NaFePO4 (space group Pnma) by r2SCAN+rVV10 => G-modulus 48 GPa, Young's modulus (Y) 125 GPa
YIrO4 (space group P21/c) by DFT-r2SCAN => G-modulus 60 GPa, Young's modulus (Y) 155 GPa
(H3O)4HfTaF12 (space group P-1) by r2SCAN+rVV10 => G-modulus 10 GPa, Young's modulus (Y) 24 GPa
Ni3Fe2 (space group I4/mmm) by DFT-r2SCAN => G-modulus 88 GPa, Young's modulus (Y) 231 GPa
Zr7O11N2 (space group P1) by r2SCAN+rVV10 => G-modulus 97 GPa, Young's modulus (Y) 253 GPa
Cu4K2S3 (space group C2/m) by DFT-r2SCAN => G-modulus 21 GPa, Young's modulus (Y) 55 GPa
AuBaO2 (space group C2/m) by DFT-r2SCAN => G-modulus 26 GPa, Young's modulus (Y) 71 GPa
InHgCuTe3 (space group Cc) by r2SCAN+rVV10 => G-modulus 18 GPa, Young's modulus (Y) 49 GPa
Cu5Si (space group P-62m) by r2SCAN+rVV10 => G-modulus 49 GPa, Young's modulus (Y) 135 GPa
β-GaS (space group P6_3/mmc) by r2SCAN+D4 => G-modulus 22 GPa, Young's modulus (Y) 54 GPa
Zn2Ni5Si (space group Cmmm) by DFT-r2SCAN => G-modulus 81 GPa, Young's modulus (Y) 214 GPa
BaPd3Si (space group Imma) by r2SCAN+rVV10 => G-modulus 28 GPa, Young's modulus (Y) 77 GPa
HfMgN2 (space group I4_1/amd) by DFT-r2SCAN => G-modulus 158 GPa, Young's modulus (Y) 377 GPa
CoMoGe (space group Pnma) by DFT-r2SCAN => G-modulus 95 GPa, Young's modulus (Y) 251 GPa
NbGeAs (space group P4/nmm) by DFT-r2SCAN => G-modulus 92 GPa, Young's modulus (Y) 229 GPa
Tl3Sc10Sb3 (space group P-62m) by r2SCAN+rVV10 => G-modulus 54 GPa, Young's modulus (Y) 131 GPa